{"compound": "monoclinic ZrS2 (zirconium sulfide)", "space_group": "P2_1/m, monoclinic", "method": "BLYP", "atomic volume [Å³/atom]": 22.0}
{"compound": "tetragonal Ag2TeI4", "space_group": "I4/m, tetragonal", "system": "+0.8% biaxial strain in the (100) plane", "method": "r²SCAN", "atomic volume [Å³/atom]": 37.8}
{"compound": "Cs4Cu4Te3Se", "space_group": "Cm", "system": "-3% uniaxial strain along [100]", "method": "r²SCAN", "unit cell dimension a [Å]": 11.29, "b-axis length [Å]": 10.63, "unit cell dimension c [Å]": 8.587, "crystal density [g/cm³]": 4.257, "average nearest-neighbor distance [Å]": 2.842, "shortest bond length from Se to its first coordination sphere [Å]": 2.270}
{"compound": "LaNb2Ru3", "space_group": "P4/mmm", "method": "SevenNet-0 (machine-learned potential)", "B_0 [GPa]": 167}
{"compound": "cubic HgInBr (mercury indium bromide)", "space_group": "F-43m, cubic", "method": "vdW-DF2", "atomic volume [Å³/atom]": 41.4}
{"compound": "BaAsH", "space_group": "P21/m", "method": "HSE06", "atomic volume [Å³/atom]": 26.4}
{"compound": "orthorhombic ordered W0.5Mo0.5Ru2Rh", "space_group": "Amm2, orthorhombic", "method": "PBEsol", "remark": "without LO-TO splitting", "top zone-centre optical mode [cm-1]": 252}
{"compound": "tetragonal AgMn2GaSe4 (silver manganese gallium selenide)", "space_group": "I-42m, tetragonal", "method": "PBEsol+DMFT", "remark": "not the ground state", "calculated energy band gap [eV]": 1.53}